Calculated properties

α-quartz SiO2(0001) with a silanol number of 9.7 OH/nm² (all geminal), etch step (*O)2Si(OH)2 + H2O(g) + NH3(g) → (*O)Si(OH)3 + *OH + NH3(g) (H2O breaking the Si-O back bond, with NH3 as the proton's relay), simulation cell of 1.44 nm² by r²SCAN+rVV10 => pre-reaction highest occupied energy level of the slab with respect to vacuum -8.38 eV, LUMO level of the slab before the etch step (E_vac = 0) -1.92 eV, highest occupied orbital energy ε_HOMO of the slab relative to E_vac (post-step, any volatile product removed) -8.11 eV, lowest unoccupied eigenvalue of the reacted slab, referenced to the vacuum level, with no gas-phase products present -1.75 eV
(111)-oriented Si with 100% of its top-layer atoms carrying one CH3 apiece, etch step (*Si)3Si(CH3) + H2O(g) + H2O(g) → (*Si)3Si(OH) + CH4(g) + H2O(g) (H2O replacing CH3, with a second H2O as the proton's relay), simulation cell of 1.15 nm² by r²SCAN+rVV10 (remark: its k-points omit Γ, so the gap may be too wide) => pre-reaction highest occupied energy level of the slab with respect to vacuum -4.10 eV, LUMO level of the slab before the etch step (E_vac = 0) -2.71 eV, highest occupied orbital energy ε_HOMO of the slab relative to E_vac (post-step, any volatile product removed) -4.15 eV
β-Si3N4(0001) with 6.0 OH and 6.0 NH per nm², etch step (*N)2(*NH)Si(OH) + H2O(g) → (*N)(*NH)Si(OH)2 + *NH (H2O breaking the Si-N back bond (to *N)), 1.50 nm² cell by r²SCAN+rVV10 (remark: one edge is a state of the slab's back; the surface is metastable, as it has a lower form) => pre-reaction highest occupied energy level of the slab with respect to vacuum -6.62 eV, LUMO level of the slab before the etch step (E_vac = 0) -1.99 eV